First-principles data

According to HSE06 (partly with r2SCAN force constants) + T-matrix and Boltzmann transport, hafnium at the silicon position (Hf_Si) in 4H-silicon carbide (space group P63mc, no. 186) (1×10²⁰ cm⁻³ neutral defects on silicon k sites in 4H) (remark: the same calculation in r2SCAN missed its lab check; from a small supercell, whose images affect the defect strongly) has a mean phonon-defect scattering rate from the mass change alone (2 THz) of 3.2 ns⁻¹, a mean phonon-defect scattering rate from the mass change alone (3 THz) of 36 ns⁻¹, a mean phonon-defect scattering rate from the mass change alone (4 THz) of 510 ns⁻¹, a mean phonon-defect scattering rate from the mass change alone (6 THz) of 140 ns⁻¹, a mean phonon-defect scattering rate from the mass change alone (8 THz) of 63 ns⁻¹ and a mean phonon-defect scattering rate from the mass change alone (12 THz) of 68 ns⁻¹.